When the (120) surface of Ca3CuAg (space group Pmc21) is calculated with r2SCAN+rVV10, the surface energy is 0.76 J/m2.

When the (110) surface of BaAu2Zn2 (space group I4/mmm) is calculated with r2SCAN+rVV10, the surface energy is 0.90 J/m2.